First-principles data

[harmonic transition-state theory on RPBE//rev-vdW-DF2] SiI(CH3)3* → SiI(CH3)2* + CH3* on Mo(110) (remark: the path may rise further; only an estimate, as no saddle converged; further bonds break past the saddle): log10(k_1/s⁻¹), forward step, T = 200 °C = 1.3, log10(k_1/s⁻¹), forward step, T = 300 °C = 3.4, log10(k_1/s⁻¹), forward step, T = 400 °C = 4.9, log10 of the reaction probability per incident gas molecule at 300 °C = -12.1
[harmonic transition-state theory on rev-vdW-DF2] dissociation of adsorbed PH into adsorbed H and P on Ru(0001) (remark: this method missed its lab check on barriers): log10(k_1/s⁻¹), forward step, T = 200 °C = 12.5, log10(k_1/s⁻¹), forward step, T = 300 °C = 12.7, log10(k_1/s⁻¹), forward step, T = 400 °C = 12.8, base-10 logarithm of the per-site reverse rate constant in s⁻¹ at 300 °C and unit coverages = 7.3